crystal	symmetry	case	functional	result
PdTiSi	Pnma	neutral silicon vacancy, silicon-rich environment	r2SCAN	ΔE_f without atomic relaxation 3.51 eV; change in total magnetic moment 0.0 μ_B
Bi2MnS4	C2/m	neutral S vacancy, site 4i at 0.17 0 0.68, S-rich	r2SCAN	ΔE_f without atomic relaxation 2.44 eV; change in total magnetic moment 0.0 μ_B
Ga12PdDy4	Im-3m	neutral gallium vacancy, under gallium-rich conditions, 12d position at fractional coordinates 0.25, 0, 0.5	r2SCAN	ΔE_f without atomic relaxation 1.18 eV; change in the non-4f part of the net moment 0.0 μ_B
Ru2MgO6	P4_2/mnm	neutral oxygen vacancy, 8j, frac. coords. 0.3 0.3 0.33, μ_O at the O-rich limit	r2SCAN	ΔE_f without atomic relaxation 3.73 eV; change in total magnetic moment 2 μ_B
Cu3Ti-type SnCu3	-	neutral copper vacancy, 4e site (0.25, 0.5, 0.66), under Cu-rich conditions	r2SCAN	ΔE_f without atomic relaxation 0.45 eV; change in total magnetic moment 0.0 μ_B
In(TeO3)Cl	P21/c	neutral Cl vacancy, Cl-rich	r2SCAN+rVV10	ΔE_f without atomic relaxation 3.94 eV; change in total magnetic moment 1 μ_B
Zr5Ge4	P4_12_12	neutral germanium vacancy, 8b lattice site, (x, y, z) = (0.14, 0.8, 0.92), Ge-rich chemical potential limit	r2SCAN	ΔE_f without atomic relaxation 3.67 eV; change in total magnetic moment 0.0 μ_B
L12 CuNi3	-	neutral copper vacancy, copper-rich environment	r2SCAN	ΔE_f without atomic relaxation 1.68 eV; change in total magnetic moment 0.6 μ_B
Fe4MnB2P	I4/mcm	neutral phosphorus vacancy, phosphorus-rich environment	r2SCAN	ΔE_f without atomic relaxation 2.82 eV; change in total magnetic moment 1.9 μ_B
Bi2Ca3Te6	R-3m	neutral calcium vacancy, 6c position, (x, y, z) = (0, 0, 0.28), calcium-rich environment	r2SCAN+rVV10	ΔE_f without atomic relaxation 5.07 eV; change in total magnetic moment 0.0 μ_B
Pt2Ba5O9	P321	neutral barium vacancy, Wyckoff position 2d (1/3, 2/3, 0.25), Ba-rich conditions	r2SCAN	ΔE_f without atomic relaxation 6.76 eV; change in total magnetic moment 2 μ_B
Mo4GaS8	F-43m	neutral gallium vacancy, gallium-rich environment	r2SCAN	ΔE_f without atomic relaxation 3.81 eV; change in total magnetic moment -3 μ_B
chalcopyrite GaInP2	I-42d	neutral phosphorus vacancy, phosphorus-rich environment	r2SCAN	ΔE_f without atomic relaxation 3.81 eV; change in total magnetic moment 1 μ_B
Zr3Mn2Ga6	Pmmn	neutral Ga vacancy, site 4f at 0.01 0.25 0.55, Ga-rich	r2SCAN	ΔE_f without atomic relaxation 1.83 eV; change in total magnetic moment 0.0 μ_B
Nb2Mg4O9	P-3c1	neutral oxygen vacancy, 6f site (0.29, 0, 0.25), under O-rich conditions	r2SCAN	ΔE_f without atomic relaxation 6.25 eV; change in total magnetic moment 0.0 μ_B
Bi2GaLa	P6/mmm	neutral bismuth vacancy, 1b lattice site, (x, y, z) = (0, 0, 0.5), Bi-rich chemical potential limit	r2SCAN+rVV10	ΔE_f without atomic relaxation 0.89 eV